Formula & System & Method & Instantaneous restoring force experienced by the GeF moiety at time 15.71 fs [eV/Å] & Instantaneous restoring force experienced by the GeF moiety at time 33.33 fs [eV/Å] & Instantaneous restoring force experienced by the GeF moiety at time 52.95 fs [eV/Å] & Instantaneous restoring force experienced by the GeF moiety at time 75.83 fs [eV/Å] & Instantaneous restoring force experienced by the GeF moiety at time 98.71 fs [eV/Å] & Instantaneous restoring force experienced by the GeF moiety at time 121.6 fs [eV/Å] \\
\hline
initially bare Ge(100), with buckled dimers (p(2×2)), then modified (added F: 12.5 per nm²) & recoil ejection of GeF from the surface, kick along the outward normal to the group GeF as a whole, which has 2 Ge-Ge and 2 Ge-F bonds to the surface and whose Ge lies 1.73 Å below the highest atom, 1.28 nm² cell at 0 K, one trajectory after a recoil of 5.754 eV & r2SCAN molecular dynamics & 3.17 & 2.14 & 0.60 & 0.61 & 0.77 & 0.62 \\